1. zinc blende ZnS (F-43m, cubic), substitutional B impurity at the S site: r²SCAN with HSE06 band edges (remark: such peaks were too low in GaN) vertical emission energy for radiative electron capture by the 0 state 1.22 eV
2. homogeneous gas reaction in which SnHCl and SiH4 swap ligands to yield SnH2 and SiH3Cl: transition-state theory with Eckart tunneling on PBE0-D3(BJ)//ωB97X-D3(BJ) (remark: not checked against measurements) log10 rate constant (cm3 molecule-1 s-1, 100 °C, high-P limit) -21.2, log10 rate constant (cm3 molecule-1 s-1, 200 °C, high-P limit) -19.5, log10 rate constant (cm3 molecule-1 s-1, 300 °C, high-P limit) -18.3, log10 rate constant (cm3 molecule-1 s-1, 400 °C, high-P limit) -17.4
3. 4H-carborundum (P6_3mc, hexagonal), substitutional Ge impurity at the Si site neighboring a substitutional Mg impurity at the Si site, at the h site of Si and the k site of Si, spin moment 3 μB in charge state +1 and 2 μB in charge state 0: HSE06 hybrid DFT (remark: the pair isn't bound at some charges) mass-weighted atomic displacement between the relaxed +1 and 0 charge states 0.76 amu^½ Å, largest atom displacement on changing charge state, +1/0 0.06 Å
4. amorphous InZnO_x (In/Zn = 1/1), nearest metal to an H on metal at an O vacancy holding one H (charge -1; with two electrons trapped on metals): HSE06 on r²SCAN geometries (remark: such values missed their lab check; a learned potential made the glass; most sites may ionize in a larger cell; some sites aren't minima in HSE06; most sites are probably less stable than at charge +1) ⁶⁷Zn nuclear quadrupole coupling constant C_Q (mean absolute value, 12 sites with Zn in that position) 23.1 MHz, min abs(C_Q) of ⁶⁷Zn over 12 sites where the atom is Zn 8.6 MHz, ⁶⁷Zn C_Q magnitude (max of 12 Zn sites) 55.3 MHz, standard deviation (1σ) of the magnitude of the ⁶⁷Zn quadrupolar coupling constant C_Q over 12 Zn sites 13.4 MHz
5. amorphous In-Ga-Zn-O (In:Ga:Zn = 1:2:1), O atom (bonded to 2 In, 1 Ga and 1 Zn at 1.95 to 2.31 Å), quenched, defect-free, sample ID 5: r2SCAN meta-GGA (remark: such values missed their lab check; a learned potential made the glass) ¹⁷O quadrupole coupling constant (C_Q) 2.18 MHz, quadrupole asymmetry parameter η 0.86
6. the reaction SiH(CH3)3* → SiH(CH3)2* + CH3* on Mo(110) precovered with 10.7 Si per nm², 1.12 nm² cell: harmonic transition-state theory on RPBE//rev-vdW-DF2 (remark: may be too fast, as any rise to the separated fragments isn't counted; the reactant is unbound in this method, so this means little) decadic logarithm of the forward rate coefficient in s⁻¹ at 200 °C -4.2, decadic logarithm of the forward rate coefficient in s⁻¹ at 300 °C -1.4, decadic logarithm of the forward rate coefficient in s⁻¹ at 400 °C 0.6
7. polar orthorhombic (Pca21) HfO2 with La on 3.12% of the cation sites and V on 3.12% of the cation sites, stress-free, one quasi-random Hf30LaVO64 cell, uniform polarization reversal through the tetragonal structure: r2SCAN meta-GGA (remark: the same calculation in r2SCAN+rVV10 missed its lab check; the tetragonal structure is distorted; real films switch at far lower fields) Ec (intrinsic, max. path slope, forward) 17.7 MV/cm, ideal coercive field from the steepest point of the switching energy profile, backward 13.3 MV/cm
8. rocksalt-structured GaN with 4.17% of its cation sites taken by Sr and 4.17% by Hf, σ = 0, single SQS configuration, Ga44Sr2Hf2N48: r²SCAN+rVV10 average Bader charge per Ga atom 1.73 e, average Bader charge per Hf atom 2.46 e, average Bader charge per Sr atom 1.42 e, average Bader charge per N atom -1.74 e